Task: estimate the LDA result for ZrRu₂Si₂ [No. 139] (at the lattice parameters of ZrNi₂Si₂).
Answer: calculated energy gap 0.00 eV

Task: estimate the HSE06 result for PbSiO₄ [No. 13].
Answer: calculated energy gap 2.26 eV

Q: What does optB86b-vdW give for Sr2AuSb [Fm-3m]?
A: The calculated energy gap is 0.58 eV.

Q: What does HISS+SOC give for K₂CdSnCl₆ [No. 148]?
A: The calculated energy gap is 3.60 eV.

Q: What does B1WC give for Mg3Zn2STe4 [Cm]?
A: The calculated energy gap is 2.57 eV.

Q: What does r2SCAN give for SnFe3Ge2 [P6/mmm] (-0.5% uniaxial strain along [11-20])?
A: The calculated energy gap is 0.00 eV.

Task: estimate the SCAN+rVV10 result for ScCu₄Ga [No. 216].
Answer: calculated energy gap 0.00 eV

Task: estimate the HSE06 result for Pd₂B [No. 58] (-2.4% (100) biaxial strain).
Answer: calculated energy gap 0.00 eV